At the HSEsol level, Li2HF in No. 12 (remark: doubtful: it includes the strain energy of another functional's geometry) shows a LiF–LiH mixing energy (Fm-3m endmembers as reference) of 22.95 meV atom⁻¹.